F-site S in Sb2F7 [P21/m] (reduced coordinates (0.34, 0.25, 0.62), position 2e) was studied in r²SCAN+rVV10 with HSE06 band edges (remark: further charges may be stable), where its no. of unpaired electrons for defect charge +3 equals 0.00, its no. of unpaired electrons for defect charge +1 equals 0.00, its no. of unpaired electrons for defect charge 0 equals 1 and its no. of unpaired electrons for defect charge -1 equals 0.00.

Within r²SCAN with HSE06 band edges, O-site N in Ta2O3(TeO3)2 [P21/c] (crystallographic site 4e at (0.28, 0.07, 0.91), synthesis conditions most favoring the defect) is found to have an E_form (E_F at midgap) of 3.68 eV.

Within DFT (r2SCAN), the B19 VPt(100) surface (VPt-terminated, with VPt beneath) is found to have a work function of 4.62 eV.

Within r²SCAN with HSE06 band edges, Zn vacancy in Zn2VN3 [Cmc21] (remark: further charges may be stable) is found to have a charge-state transition level (3+/4+) referenced to the VBM of 0.70 eV, a charge-state transition level (3+/4+) under the CBM of 1.65 eV, a charge-state transition level (2-/3+) referenced to the VBM of 0.76 eV and a charge-state transition level (2-/3+) under the CBM of 1.58 eV.

the NaBeB3O6(110) surface [Pna21] (O-terminated, with Na beneath) was studied in DFT (r2SCAN), where its surface energy σ equals 1.11 J m⁻².

Within r²SCAN+rVV10, BaSn2As2 [R-3m] is found to have a distance between the nearest tin and arsenic atoms of 2.81 Å and a distance between the nearest barium and arsenic atoms of 3.27 Å.

Within hybrid DFT (HSE06), the complex formed by an interstitial H atom and Ga-site Be in cubic gallium(III) antimonide is found to have a pairing energy (> 0 is attractive) for Be_Ga′ + H_i• ⇌ (Be_Ga-H_i)× of 0.51 eV.

the MnAu2(110) surface [I4/mmm] (MnAu2-terminated, with MnAu2 beneath) was studied in DFT (r2SCAN), where its direction-averaged surface stress (tensile positive) equals 1.7 N/m.